First-principles data

* ThRh₃B₂ in No. 191: r2SCAN formation energy -0.76 eV/atom
* CsK2CuSi4 in Ama2: r2SCAN formation energy -0.10 eV/atom
* RbAu₃Se₂ in No. 164: r2SCAN formation energy -0.50 eV/atom
* GaPN₂ in No. 9: HSE06 formation energy -0.33 eV/atom
* PbZn₁₉Sn₂S₁₉ in No. 156: r2SCAN formation energy -0.87 eV/atom
* TmAu₂ in No. 139: r2SCAN formation energy -0.96 eV/atom
* Sr₃CaPt in No. 221: r2SCAN formation energy -0.43 eV/atom
* aphthitalite (tripotassium sodium disulfate): r2SCAN+rVV10 formation energy -2.01 eV/atom
* Pb₂SbTe in No. 123: r2SCAN formation energy -0.20 eV/atom
* YCoNiB₂ in No. 119: r2SCAN formation energy -0.51 eV/atom
* Sr₂Mg₃Ag in No. 166: PBE formation energy -0.15 eV/atom
* BaHf₂Se₄ in No. 12: r2SCAN+rVV10 formation energy -1.68 eV/atom
* Na₂Be₂AsP in No. 99: r2SCAN formation energy -0.53 eV/atom
* RbPdTlAs₂ in No. 63: r2SCAN+rVV10 formation energy -0.38 eV/atom
* Ga₂O₃ (gallia) in No. 160: r2SCAN+rVV10 formation energy -2.00 eV/atom [observed: Ga2O3 (β, C2/m): formation enthalpy -260.3 kcal/mol (298 K)]
* c-indium sesquioxide: r2SCAN+rVV10 formation energy -1.91 eV/atom [observed: formation enthalpy -925.79 kJ/mol (cubic, 298.15 K)]